Computed values

DD-r²SCAN predicts that a pair made of the oxygen self-interstitial and the oxygen self-interstitial in indium gallium zinc oxide (InGaZnO4) (space group P2/m) (no cation disorder, net spin moment per supercell 1 μB in charge state -1 and 0 μB in charge state -2) (remark: one charge is never the lowest (negative U); the pair isn't bound at some charges; such values missed their lab check) has an emission linewidth at 0 K for hole capture by the -2 charge state of 0.48 eV. rev-vdW-DF2 predicts that the band of the Si-O stretch of OH bonded to Hf and Si (one mode per cell) at the reacting site after the step O-HfCl3* + iPrOH → O-HfCl2(OiPr)* + HCl (earlier: HfCl4 binds at O-H and loses Cl as HCl) on low-cristobalite SiO2(101) (single-silanol coverage: 4.9 nm⁻²) (in-plane cell area of 1.6 nm²) (remark: such values missed their lab check in r2SCAN+rVV10; the product may have lower forms) has a harm. freq. of 813 cm^-1.